DFT results

crystal & space group & case & method & remark & result \\
\hline
SrCaSn2O6 & #31 & Ge dopant on a Sn site, substitution level 1/8 & HSE06 & - & lattice parameter a 7.928 Å; lattice constant b 5.667 Å; c lattice constant 5.582 Å; average nearest-neighbor distance at the 6-coordinate dopant site 1.938 Å; ΔV_atom/V_atom -1.903 % \\
SnBGe10 & #1 & dopants far apart & r2SCAN & - & lattice parameter a 8.395 Å; lattice constant b 8.331 Å; c lattice constant 8.980 Å; shortest B–B distance 4.345 Å \\
ThRh2B2C & #139 & - & r2SCAN & - & lattice parameter a 3.868 Å; c lattice constant 10.21 Å \\
KMnCO3F & P-6c2 & Cr substituting for Mn, 1 in 6 & HSE06 & not the ground state & lattice parameter a 5.177 Å; c lattice constant 8.406 Å; average nearest-neighbor distance at the 5-coordinate dopant site 2.087 Å; ΔV_atom/V_atom -0.267 % \\
HfZrGe2O8 & #44 & - & HSE06 & - & lattice parameter a 6.559 Å; lattice constant b 6.535 Å; c lattice constant 6.143 Å; D_calc 6.848 g/cc; average nearest-neighbor distance ⟨dNN⟩ 1.904 Å; average distance from Zr to its 6 nearest neighbors 2.076 Å \\
Ta3Ti2VC6 & #2 & Hf dopant on a Ta site (site 2 of 2), substitution level 1/6 & r2SCAN & - & lattice parameter a 3.111 Å; lattice constant b 5.356 Å; c lattice constant 8.197 Å; average nearest-neighbor distance at the 6-coordinate dopant site 2.236 Å; ΔV_atom/V_atom 0.919 % \\
Hf2NiP & P-1 & As substituting for P, 1 in 8 & r2SCAN & - & lattice parameter a 3.584 Å; lattice constant b 5.169 Å; c lattice constant 7.422 Å; average nearest-neighbor distance at the 2-coordinate dopant site 2.366 Å; ΔV_atom/V_atom 0.739 % \\
Ir3Co5 & #139 & Fe dopant on a Co site (next to 8 Co and 4 Ir), substitution level 1/20 & r2SCAN & - & lattice parameter a 5.277 Å; c lattice constant 7.199 Å; average nearest-neighbor distance at the 12-coordinate dopant site 2.633 Å; ΔV_atom/V_atom 0.164 % \\
Pt2BiSe3 & #166 & - & r2SCAN+D3(BJ) & - & lattice parameter a 7.453 Å; c lattice constant 17.09 Å \\
La3BiO7 & #63 & Ca dopant on a La site (7-fold site), substitution level 1/12 & HSE06 & - & lattice parameter a 7.760 Å; lattice constant b 11.19 Å; c lattice constant 7.952 Å; average nearest-neighbor distance at the 7-coordinate dopant site 2.457 Å; ΔV_atom/V_atom -0.872 % \\
ZrMo3S7Cl & #1 & dopants far apart & r2SCAN+D3(BJ) & - & lattice parameter a 6.514 Å; lattice constant b 6.554 Å; c lattice constant 12.60 Å; shortest Cl–Cl distance 6.306 Å \\
La2NiAgZn & #11 & - & r2SCAN & - & lattice parameter a 7.376 Å; lattice constant b 4.548 Å; c lattice constant 7.592 Å; angle between the a and c axes of the conventional cell 112.4 ° \\
MgCd2Zn3Te6 & #6 & Hg dopant on a Zn site (site 3 of 3), substitution level 1/12 & r2SCAN & - & lattice parameter a 7.763 Å; lattice constant b 4.471 Å; c lattice constant 11.02 Å; average nearest-neighbor distance at the 4-coordinate dopant site 2.856 Å; ΔV_atom/V_atom 0.854 % \\
Fe5Co3B4 & #38 & Ru dopant on a Fe site (next to 4 B, 5 Co and 6 Fe), substitution level 1/15 & PBEsol & - & lattice parameter a 7.005 Å; lattice constant b 4.163 Å; c lattice constant 7.120 Å; average nearest-neighbor distance at the 15-coordinate dopant site 2.488 Å; ΔV_atom/V_atom 1.304 % \\
VPtGa & #107 & - & r2SCAN & - & lattice parameter a 2.772 Å; c lattice constant 11.04 Å; D_calc 12.36 g/cc; average nearest-neighbor distance ⟨dNN⟩ 2.668 Å; minimum distance between any two atoms 2.657 Å \\
WRh3 & P63/mmc & Sr substituting for Rh, 5.56% Sr & r2SCAN & - & lattice parameter a 5.554 Å; c lattice constant 4.407 Å; average nearest-neighbor distance at the 12-coordinate dopant site 2.866 Å; ΔV_atom/V_atom 4.428 % \\